crystal & space group & case & theory & remark & result \\
\hline
cubic boron nitride & - & Co on the B site (Co_B), charge -1, spin 3/2, about Td symmetry, nucleus: N with 4 B at 1.56 to 1.58 Å, 3.0 Å from the atom with the most spin, mean of 12 alike & PBEsol on HSE06 geometries & - & isotropic ¹⁴N hyperfine coupling a 0.56 MHz; axial ¹⁴N hyperfine coupling b (A∥ = a + 2b) 0.18 MHz; quadrupole coupling eQVzz/h of ¹⁴N -0.20 MHz; net spin on the atom (in its Voronoi cell) 0.007 electrons \\
2H-aluminum nitride & - & pair made of C on the N site and Zr on the Al site (C_N–Zr_Al), charge -1, spin 1/2, about Cs symmetry, nucleus: N with 4 Al at 1.89 to 1.91 Å, 3.52 Å from the atom with the most spin & DD-PBE0 on HSE06 geometries & rough, as it's sensitive to the k-mesh & isotropic ¹⁴N hyperfine coupling a 4.49 MHz; axial ¹⁴N hyperfine coupling b (A∥ = a + 2b) 0.23 MHz \\
wurtzite GaN & P63mc & S on N's site next to a vacancy of N, charge +1, spin 1/2, about C1 symmetry, nucleus: N with 4 Ga at 1.93 to 1.95 Å, 1.93 Å from the atom with the most spin & r2SCAN on HSE06 geometries & in a test radical the isotropic part was over 25% off the all-electron value & isotropic ¹⁴N hyperfine coupling a 25.9 MHz; axial ¹⁴N hyperfine coupling b (A∥ = a + 2b) 3.01 MHz \\